First-principles data

formula  case  method  remark  energy change of the surface reaction, each species adsorbed on its own [eV]
the reaction H2* → 2 H* on Mo(110) precovered with 2.3 (Cp) per nm²  1.75 nm² cell  optB88-vdW//rev-vdW-DF2  not checked against measurements; an adsorbed state may be short-lived  -0.90